When the (100) facet of Fe2NaSb2 in I4/mmm, #139 (thickness t = 6.9 Å) is calculated with GGA-PBEsol, the average DOS within approximately ±0.2 eV of the Fermi level is 0.763 states/eV per atom, the spin polarization P close to the Fermi level is -7.25 % and the maximum local spin moment is 2.480 μB.

When the (11-20) facet of GaV4GeC2 in P-6m2, #187 (thickness t = 7.3 Å) is calculated with r²SCAN, the average DOS within approximately ±0.2 eV of the Fermi level is 0.748 states/eV per atom.

We ran GGA-PBEsol on the (100) surface of Au4Cu5Zn in C2/m (13.4 Å film) (remark: doubtful) and found that its average DOS within approximately ±0.2 eV of the Fermi level is 0.300 states/eV per atom.

We ran HISS on the (110) facet of ThSi2-type YSi2 in I41/amd, #141 (thickness t = 5.5 Å) and found that its average DOS within approximately ±0.2 eV of the Fermi level is 0.309 states/eV per atom.

We ran r²SCAN on the (100) facet of Rh3Ir in I4/mmm, #139 (thickness t = 9.5 Å) (remark: doubtful) and found that its average DOS within approximately ±0.2 eV of the Fermi level is 1.346 states/eV per atom.

We ran HSE on CuY2La in P4/mmm, #123 and found that its average DOS within approximately ±0.2 eV of the Fermi level is 0.895 states/eV per atom and its average electron speed at the Fermi level is 4.093 10⁵ m/s.

We ran GGA-PBEsol on the (100) facet of Au4Ti3 in I4/mmm, #139 (thickness t = 8.4 Å) and found that its average DOS within approximately ±0.2 eV of the Fermi level is 1.004 states/eV per atom, its spin polarization P close to the Fermi level is 16.16 % and its maximum local spin moment is 1.084 μB.

We ran HSE on the (001) surface of Y4RhNi in C2/c (7.6 Å film) and found that its average DOS within approximately ±0.2 eV of the Fermi level is 0.787 states/eV per atom.

We ran GGA-PBEsol on the (101) facet of MnN in I4/m, #87 (thickness t = 8.3 Å) and found that its average DOS within approximately ±0.2 eV of the Fermi level is 0.691 states/eV per atom, its spin polarization P close to the Fermi level is -21.64 % and its maximum local spin moment is 1.469 μB.

When La6RuSn2 in P-62m is calculated with GGA-PBEsol, the average DOS within approximately ±0.2 eV of the Fermi level is 1.257 states/eV per atom.

We ran HSE on a slab cut parallel to the (001) plane of InSe (~9 Å thick, outermost In replaced by Pb) and found that its average DOS within approximately ±0.2 eV of the Fermi level is 0.234 states/eV per atom.

We ran TASK on the (110) facet of AlInZr2 in P4/mmm, #123 (thickness t = 6.5 Å) and found that its average DOS within approximately ±0.2 eV of the Fermi level is 0.741 states/eV per atom.

When the (110) surface of NiBiO4 in I41md (9.5 Å film) is calculated with GGA-PBEsol, the average DOS within approximately ±0.2 eV of the Fermi level is 0.270 states/eV per atom, the spin polarization P close to the Fermi level is -34.32 % and the maximum local spin moment is 0.642 μB.

When the (10-11) facet of Cr7Mo6 in R-3m, #166 (thickness t = 12.3 Å) is calculated with r²SCAN, the average DOS within approximately ±0.2 eV of the Fermi level is 1.025 states/eV per atom.

We ran GGA-PBEsol on FeCoPd4 in P4/mmm and found that its average DOS within approximately ±0.2 eV of the Fermi level is 0.859 states/eV per atom, its spin polarization P close to the Fermi level is -62.99 %, its Voigt–Reuss–Hill shear modulus is 84.75 GPa, its modulus of elasticity (Hill average) is 223.1 GPa, its second-order elastic constant C11 is 344.0 GPa and its second-order elastic constant C12 is 92.34 GPa.

We ran GGA-PBEsol on the (111) surface of Ni6Zn2N in Fm-3m (8.3 Å film) and found that its average DOS within approximately ±0.2 eV of the Fermi level is 0.569 states/eV per atom.